a-SiO2 surface, OH coverage 4.1 nm⁻², etch step (*O)3Si(OH) + HF(g) + NH3(g) → (*O)2SiF(OH) + *OH + NH3(g) (HF breaking the Si-O back bond, with NH3 as the proton's relay), site with one Si atom initially bonded to four O atoms (1.60, 1.63, 1.64, 1.64 Å), 1.45 nm² surface cell; HSE06-D3(BJ)//r2SCAN+rVV10 (remark: r2SCAN+rVV10 missed its lab check on barriers; a higher saddle may lie on the way; one patch of a glass that a learned potential made; one site of one small amorphous model; the saddle covers only a later part of the step; the saddle covers only part of the step; the surface is metastable, as it has a lower form); reverse barrier (from the adsorbed products) 0.58 eV
Si(100)-(2×1):F with one F on each dimer atom, etch step (*Ge)2SiF2 + F(g) → (*Ge)SiF3 + *Ge• (F• breaking the Si-Ge back bond, from the Si side; once the site has reacted with 1 F2; Ge in place of three of the site's Si neighbours), periodic surface cell, 1.18 nm² in area; r2SCAN+rVV10 (remark: this method missed its lab check on barriers; a barrierless path may exist; its electronic state is in doubt; semilocal DFT tends to lower or remove radicals' barriers; the path was followed in a higher electronic state; the saddle covers only a later part of the step; the saddle covers only part of the step); reverse barrier 0.65 eV